Computed values

formula	system	theory	remark	result
tetragonal rutile O₂Sn	aluminum atom occupying a tin lattice site, neutral, 1 unpaired electron, 1e20 defects/cm³	r2SCAN + T-matrix and Boltzmann transport	this method missed its lab check; leaves out scattering by the defect's spin or reorientation; sensitive to a small gap between the defect's levels	mean phonon-defect scattering rate from the force-constant change alone (1.5 THz) 2.4 ns⁻¹; mean phonon-defect scattering rate from the force-constant change alone (2 THz) 7.6 ns⁻¹; mean phonon-defect scattering rate from the force-constant change alone (3 THz) 92 ns⁻¹; mean phonon-defect scattering rate from the force-constant change alone (4 THz) 92 ns⁻¹; mean phonon-defect scattering rate from the force-constant change alone (6 THz) 110 ns⁻¹; mean phonon-defect scattering rate from the force-constant change alone (8 THz) 150 ns⁻¹
polar orthorhombic HfO₂ (space group 29) with cation-site Gd at 6.25% and compensating O vacancies on 1.56% of the O sublattice	clamped to the polar phase's (001) plane at +3% biaxial strain, in its own lowest orientation, one quasi-random Hf30Gd2O63 cell	GGA-PBEsol	not checked against measurements	energy relative to the polar Pca21 film -24.7 meV per formula unit
B diffusion along the Σ17 (530)[001] symmetric tilt grain boundary in bcc W	-	GGA-PBEsol	the same calculation in r2SCAN missed its lab check	migration barrier of the interstitial B (along [001]) 2.77 eV; migration barrier of the interstitial B (along [3-50]) 2.98 eV
Hf in place of one Si atom 2.1 Å below the Sc-terminated ScSi(010) surface	axes c < a < b, Hf relaxes off the site	BEEF-vdW on rescaled rev-vdW-DF2 geometries	the same calculation in rev-vdW-DF2 missed its lab check on pure metals; a host atom moved far off its site	substitution energy (Hf taken from solid Hf, Si returned to solid Si) 3.12 eV
short-circuited TiN(111)/wz-Al₀.₆₇Sc₀.₃₃N(0001)/TiN(111) heterostructure with each electrode terminated by its Ti plane	8 cation planes thick, ordered alloy with zigzag chains of the rarer cation, rock-salt TiN strained to fit the film, abrupt single-domain model, with W in place of the metal of the electrode's first plane at its top interface, polarized away from the top interface, planes counted from the interface that the polarization points away from	r2SCAN+rVV10	not checked against measurements; the electrode is strained by up to 5.6%; an electrode reconstructed	mean cation Bader charge in cation plane 1 2.17 e; mean cation Bader charge in cation plane 2 2.23 e; mean cation Bader charge in cation plane 3 2.23 e; mean cation Bader charge in cation plane 4 2.23 e; mean cation Bader charge in cation plane 5 2.23 e; mean cation Bader charge in cation plane 6 2.23 e
2-atom Sb cluster on the bare ZrN(100) surface	unreacted with the surface	GGA-PBEsol	the same calculation in r2SCAN+rVV10 missed its lab check; the program warned about an electronic state	energy of the heaped or upright form less the flat-lying form 1.36 eV
Ru(0001)-(2×2) with 0.25 ML of O in hcp sites	O atom (bonded to S, and to Ru of the surface) of intact adsorbed SOCl2, coverage 0.99 per nm²	r2SCAN ΔSCF on r2SCAN+rVV10 geometries	not checked against measurements; at best metastable, as a reacted form is lower	core-level O 1s binding-energy shift (relative to O bonded to S in gaseous SOCl2, after adding the adsorbate-free surface's work function) -2.12 eV; initial-state part of the O 1s shift (relative to O bonded to S in gaseous SOCl2, after adding the adsorbate-free surface's work function) 0.70 eV; final-state (screening) part of the O 1s shift (relative to O bonded to S in gaseous SOCl2, after adding the adsorbate-free surface's work function) -2.82 eV
clean InN (112̄0) facet	reaction H2O(g) → OH* + H* (dissociative adsorption; OH goes to the In atom and H to the N atom) at two bonded surface atoms (bare In and bare N), 1.40 nm² cell	transition-state theory on ωB97M-V//r2SCAN+rVV10	r2SCAN+rVV10 missed its lab check on barriers; a higher saddle may lie on the way	log10 of the rate of crossing the barrier in s⁻¹ (from the gas at 1 Torr, per free site, 700 °C) 4.8; log10 of the rate constant of crossing the barrier in s⁻¹ (from the adsorbed state, 400 °C) 6.6; log10 of the rate constant of crossing the barrier in s⁻¹ (from the adsorbed state, 550 °C) 7.9; log10 of the rate constant of crossing the barrier in s⁻¹ (from the adsorbed state, 700 °C) 8.7